crystal & case & method & remark & thermochemical threshold energy at 0 K [eV] \\
\hline
MoBr(CO)2⁺ formation from gas-phase MoBr2(CO)2 (e⁻ + MoBr2(CO)2 → MoBr(CO)2⁺ + Br + 2e⁻) & - & B2GP-PLYP-D3(BJ)//ωB97X-D3(BJ) & not checked against measurements; a ground state's spin is unsure & 11.34 \\
gas-phase ion-pair formation e⁻ + 2-C5F8 → CF3CCCF2CF2⁺ + F⁻ + e⁻ & parent molecule: octafluoro-2-pentyne & B2GP-PLYP-D3(BJ)//ωB97X-D3(BJ) & not checked against measurements & 10.82 \\
electron-impact ion-pair formation from gas-phase HfHCl giving HfH⁺ and Cl⁻ & - & CCSD(T)//ωB97X-D3(BJ) & not checked against measurements & 8.46 \\
gas-phase electron-impact dissociative ionization CH$_{2}$FCF$_{2}$ + e⁻ → CH$_{2}$F⁺ + CF$_{2}$ + 2e⁻ & parent molecule: 1,1,2-trifluoroethyl radical & PBE0-D3(BJ)//ωB97X-D3(BJ) & not checked against measurements & 11.78 \\